DFT results

The reaction Co* + PF3(g) → Co(PF3)(g) at the added Co atom (originally bonded to 3 Co) on Co(0001) with an adatom (1.31 nm² supercell) was studied in RPBE//r²SCAN+rVV10 (remark: not checked against measurements; another spin state is close in energy), where its overall reaction energy per atom removed equals 2.32 eV.
Within DFT-r2SCAN, interfacial P in the Mo(110)/Ti-TiN(111) coincidence interface (Ti-terminated TiN) (substitution at the most open Mo site, coverage one solute per 0.98 nm², 14 and 13 surface cells matched, relative rotation 0.8°, TiN strained 0.2% and -2.7%) (remark: not checked against measurements; an idealized interface, with no sites tried inside the TiN) is found to have a segregation energy from a substitutional site in bulk Mo (negative if bound) of -0.74 eV.